PET-OMAD-S (machine-learned potential) predicts that CaMgGa4 [P6/mmm] has a Voigt–Reuss–Hill shear modulus of 25.63 GPa, a VRH Young's modulus of 65.20 GPa, a stiffness matrix element C11 of 85.37 GPa, a stiffness matrix element C12 of 46.29 GPa, a stiffness matrix element C13 of 23.58 GPa and a stiffness matrix element C33 of 76.51 GPa.
PET-OMAD-S+D3(BJ) (machine-learned potential) gives monoclinic Ga$_7$AlAs$_2$Sb$_6$ [Pm, monoclinic] a Voigt–Reuss–Hill shear modulus of 28.85 GPa, a VRH Young's modulus of 73.98 GPa, a Poisson's ratio ν$_H$ in the Hill approximation of 0.282, an empirical Vickers hardness estimate of 4.357 GPa, a longitudinal wave velocity of the polycrystalline aggregate of 4.141 km/s and an isotropic aggregate V$_S$ of 2.282 km/s.
PET-OMat-S (machine-learned potential) predicts that LiFeF6 [R-3] has a Voigt–Reuss–Hill shear modulus of 3.41 GPa, a VRH Young's modulus of 8.96 GPa, a stiffness matrix element C11 of 7.57 GPa, a stiffness matrix element C12 of 4.07 GPa, a stiffness matrix element C13 of 2.21 GPa and a stiffness matrix element C33 of 60.57 GPa.
PET-OMat-S+D3(BJ) (machine-learned potential) predicts that cubic LiNbRhTl [F$\bar{4}$3m, cubic] has a Voigt–Reuss–Hill shear modulus of 60.01 GPa, a VRH Young's modulus of 158.3 GPa, a stiffness matrix element C11 of 193.3 GPa, a stiffness matrix element C12 of 121.8 GPa, a stiffness matrix element C44 of 84.88 GPa and a Poisson's ratio ν$_H$ in the Hill approximation of 0.319.
PET-OMAD-S (machine-learned potential) gives Be2Si2P3Sb [C2] (on the lattice of Be2Si2P3As) a Voigt–Reuss–Hill shear modulus of 58.83 GPa, a VRH Young's modulus of 149.0 GPa, a Poisson's ratio ν$_H$ in the Hill approximation of 0.266, a longitudinal wave velocity of the polycrystalline aggregate of 7.239 km/s, an isotropic aggregate V$_S$ of 4.086 km/s and an elastic-constant Debye temperature T$_D$ of 526.1 K.
r²SCAN+rVV10 predicts that monoclinic WOF$_4$ [C2/c, monoclinic] (constrained to the ReOF$_4$ lattice) has a Voigt–Reuss–Hill shear modulus of 10.17 GPa, a VRH Young's modulus of 26.57 GPa and a Poisson's ratio ν$_H$ in the Hill approximation of 0.306.
r²SCAN+rVV10 predicts that trigonal Bi$_2$CF$_2$ [P$\bar{3}$m1, trigonal] has a Voigt–Reuss–Hill shear modulus of 33.25 GPa, a VRH Young's modulus of 88.62 GPa, a stiffness matrix element C11 of 143.9 GPa, a stiffness matrix element C12 of 93.12 GPa, a stiffness matrix element C13 of 61.85 GPa and a stiffness matrix element C33 of 100.9 GPa.
MACE-MPA-0 (machine-learned potential) gives tetragonal Hf$_5$Fe$_4$Ga [P4/mmm, tetragonal] a Voigt–Reuss–Hill shear modulus of 58.58 GPa, a VRH Young's modulus of 152.8 GPa, a stiffness matrix element C11 of 229.3 GPa, a stiffness matrix element C12 of 61.17 GPa, a stiffness matrix element C13 of 102.6 GPa and a stiffness matrix element C33 of 177.8 GPa.
r2SCAN predicts that rhombohedral MgSc$_2$HfO$_6$ [R3, rhombohedral] has a Voigt–Reuss–Hill shear modulus of 86.14 GPa, a VRH Young's modulus of 222.3 GPa, a stiffness matrix element C11 of 317.7 GPa, a stiffness matrix element C12 of 147.0 GPa and a stiffness matrix element C13 of 105.0 GPa.
PET-OMat-S (machine-learned potential) predicts that tetragonal Sc$_5$Sb$_4$Te [I4/m, tetragonal] has a Voigt–Reuss–Hill shear modulus of 33.40 GPa, a VRH Young's modulus of 85.50 GPa, a stiffness matrix element C11 of 132.8 GPa, a stiffness matrix element C12 of 37.63 GPa, a stiffness matrix element C13 of 22.76 GPa and a stiffness matrix element C33 of 150.2 GPa.
PET-OMat-S (machine-learned potential) gives monoclinic Pt$_{16}$BiSb [C2/m, monoclinic] a Voigt–Reuss–Hill shear modulus of 21.78 GPa, a VRH Young's modulus of 63.11 GPa, a Poisson's ratio ν$_H$ in the Hill approximation of 0.449, a longitudinal wave velocity of the polycrystalline aggregate of 3.473 km/s, an isotropic aggregate V$_S$ of 1.058 km/s and an elastic-constant Debye temperature T$_D$ of 141.4 K.
MACE-MPA-0 (machine-learned potential) predicts that cubic Cu$_6$SnTeS$_8$ [F$\bar{4}$3m, cubic] has a Voigt–Reuss–Hill shear modulus of 15.63 GPa, a VRH Young's modulus of 40.89 GPa, a stiffness matrix element C11 of 47.10 GPa, a stiffness matrix element C12 of 29.57 GPa, a stiffness matrix element C44 of 23.02 GPa and a Poisson's ratio ν$_H$ in the Hill approximation of 0.308.
PET-MAD-S 1.6 (machine-learned potential) predicts that monoclinic Zn$_3$Sn$_3$S$_4$Se$_2$ [C2/m, monoclinic] has a Voigt–Reuss–Hill shear modulus of 17.73 GPa, a VRH Young's modulus of 48.12 GPa, a Poisson's ratio ν$_H$ in the Hill approximation of 0.357, a longitudinal wave velocity of the polycrystalline aggregate of 3.849 km/s, an isotropic aggregate V$_S$ of 1.816 km/s and an elastic-constant Debye temperature T$_D$ of 218.5 K.
MACE-MPA-0 (machine-learned potential) predicts that orthorhombic TiV$_2$Ga$_3$ [Cmmm, orthorhombic] has a Voigt–Reuss–Hill shear modulus of 64.41 GPa, a VRH Young's modulus of 167.0 GPa, a Poisson's ratio ν$_H$ in the Hill approximation of 0.297, a longitudinal wave velocity of the polycrystalline aggregate of 5.725 km/s, an isotropic aggregate V$_S$ of 3.078 km/s and an elastic-constant Debye temperature T$_D$ of 418.5 K.
PET-OMat-S (machine-learned potential) gives tetragonal TaCo$_2$ [I4/mmm, tetragonal] (remark: doubtful: the cell is unstable against strain in DFT) a Voigt–Reuss–Hill shear modulus of 63.19 GPa, a VRH Young's modulus of 171.9 GPa, a Poisson's ratio ν$_H$ in the Hill approximation of 0.360, a longitudinal wave velocity of the polycrystalline aggregate of 4.800 km/s, an isotropic aggregate V$_S$ of 2.245 km/s and an elastic-constant Debye temperature T$_D$ of 318.4 K.
PET-OMat-S (machine-learned potential) predicts that tetragonal Zr$_2$RuGe$_2$ [P4/mbm, tetragonal] has a Voigt–Reuss–Hill shear modulus of 90.68 GPa, a VRH Young's modulus of 226.6 GPa, a stiffness matrix element C11 of 267.9 GPa, a stiffness matrix element C12 of 129.2 GPa, a stiffness matrix element C13 of 89.46 GPa and a stiffness matrix element C33 of 219.6 GPa.
PET-OMat-S+D3(BJ) (machine-learned potential) gives rhombohedral CdS [R$\bar{3}$m, rhombohedral] a Voigt–Reuss–Hill shear modulus of 9.71 GPa, a VRH Young's modulus of 26.19 GPa, a stiffness matrix element C11 of 84.98 GPa, a stiffness matrix element C12 of 45.54 GPa, a stiffness matrix element C13 of 8.27 GPa and a stiffness matrix element C33 of 26.09 GPa. As measured, CdS (P63mc) has a Young's modulus of 42 GPa. As measured, CdS (hexagonal, P63mc) has a shear modulus of 15 GPa (293 K, polycrystal average from single-crystal data).
MACE-MPA-0 (machine-learned potential) predicts that trigonal PdNi$_2$InSb [P3m1, trigonal] has a Voigt–Reuss–Hill shear modulus of 40.97 GPa, a VRH Young's modulus of 109.4 GPa, a stiffness matrix element C11 of 173.1 GPa, a stiffness matrix element C12 of 114.2 GPa, a stiffness matrix element C13 of 61.54 GPa and a stiffness matrix element C33 of 180.9 GPa.
PET-OMAD-S (machine-learned potential) gives tetragonal Ti$_5$W$_4$ [I4/mmm, tetragonal] a Voigt–Reuss–Hill shear modulus of 35.90 GPa, a VRH Young's modulus of 99.94 GPa, a stiffness matrix element C11 of 209.2 GPa, a stiffness matrix element C12 of 122.5 GPa, a stiffness matrix element C13 of 125.1 GPa and a stiffness matrix element C33 of 224.9 GPa.
SevenNet-l3i5 (machine-learned potential) predicts that BaOsF6 [R-3m] has a Voigt–Reuss–Hill shear modulus of 14.77 GPa, a VRH Young's modulus of 39.98 GPa, a stiffness matrix element C11 of 60.32 GPa, a stiffness matrix element C12 of 35.70 GPa, a stiffness matrix element C13 of 32.65 GPa and a stiffness matrix element C33 of 92.67 GPa.
PET-OMat-S+D3(BJ) (machine-learned potential) gives trigonal Zr$_2$Sn$_3$S$_6$Se$_4$ [P3m1, trigonal] a Voigt–Reuss–Hill shear modulus of 23.25 GPa, a VRH Young's modulus of 58.24 GPa, a stiffness matrix element C11 of 124.7 GPa, a stiffness matrix element C12 of 34.33 GPa, a stiffness matrix element C13 of 16.07 GPa and a stiffness matrix element C33 of 37.05 GPa.
r2SCAN predicts that Zn4MnSe4Te [I-4] (on the lattice of Cd4MnSe4Te) has a Voigt–Reuss–Hill shear modulus of 20.91 GPa, a VRH Young's modulus of 48.48 GPa, a stiffness matrix element C11 of 48.76 GPa, a stiffness matrix element C12 of 9.81 GPa, a stiffness matrix element C13 of 12.63 GPa and a stiffness matrix element C33 of 45.58 GPa.
r2SCAN predicts that monoclinic Ba$_4$Au$_2$AsP [P2/m, monoclinic] has a Voigt–Reuss–Hill shear modulus of 14.84 GPa, a VRH Young's modulus of 37.72 GPa, a Poisson's ratio ν$_H$ in the Hill approximation of 0.271, a longitudinal wave velocity of the polycrystalline aggregate of 2.845 km/s and an isotropic aggregate V$_S$ of 1.595 km/s.
PET-OMat-S (machine-learned potential) gives hexagonal TaMnGaC [P$\bar{6}$m2, hexagonal] a Voigt–Reuss–Hill shear modulus of 97.92 GPa, a VRH Young's modulus of 243.8 GPa, a stiffness matrix element C11 of 287.6 GPa, a stiffness matrix element C12 of 104.2 GPa, a stiffness matrix element C13 of 101.2 GPa and a stiffness matrix element C33 of 247.9 GPa.